{"compound": "monoclinic ordered MoSe0.5Te1.5", "space_group": "Pm", "method": "r2SCAN+D3(BJ)", "density of states within about 0.2 eV of the Fermi level [states/eV per atom]": 0.244}
{"compound": "tetragonal Ga4Ba", "space_group": "I4/mmm", "method": "LDA", "density of states within about 0.2 eV of the Fermi level [states/eV per atom]": 0.264}
{"compound": "tetragonal Al3CoPt2", "space_group": "P4/mmm", "method": "PBEsol", "density of states within about 0.2 eV of the Fermi level [states/eV per atom]": 0.529}
{"compound": "tetragonal CuYP2", "space_group": "I-4m2", "method": "PBEsol", "density of states within about 0.2 eV of the Fermi level [states/eV per atom]": 0.266, "mean Fermi velocity [10⁵ m/s]": 4.654, "shear modulus (Hill average) [GPa]": 66.84, "Young's modulus (Hill average) [GPa]": 166.8, "elastic constant C11 [GPa]": 195.4, "elastic constant C12 [GPa]": 86.64}
{"compound": "tetragonal AgZr4Mg", "space_group": "P4/mmm", "method": "PBEsol", "density of states within about 0.2 eV of the Fermi level [states/eV per atom]": 0.949, "shear modulus (Hill average) [GPa]": 29.58, "Young's modulus (Hill average) [GPa]": 78.27, "elastic constant C11 [GPa]": 121.3, "elastic constant C12 [GPa]": 29.57, "elastic constant C13 [GPa]": 66.11}
{"compound": "rhombohedral SnAu2Sb", "space_group": "R-3m", "method": "PBEsol", "density of states within about 0.2 eV of the Fermi level [states/eV per atom]": 0.463, "mean Fermi velocity [10⁵ m/s]": 10.17}
{"compound": "Ca2AgAl7", "space_group": "P-4m2", "method": "HSE06", "density of states within about 0.2 eV of the Fermi level [states/eV per atom]": 0.151}
{"compound": "trigonal Mo2NbSe2Te4", "space_group": "P3m1", "system": "under 4.5 GPa pressure", "method": "OFR2", "density of states within about 0.2 eV of the Fermi level [states/eV per atom]": 0.420}